Calculated properties

compound & symmetry & theory & onset of direct absorption at 1 per μm [eV] & calculated onset above band gap [eV] & onset of direct absorption at 10 per μm [eV] & direct absorption at 589 nm [per μm] & efficiency of an ideal solar cell 0.5 μm thick by direct absorption [%] \\
\hline
GdOF (gadolinium oxyfluoride) & P4/nmm & r2SCAN shifted to the HSE06 gap & 6.75 & 0.34 & 6.95 & 0.00 & 0.0 \\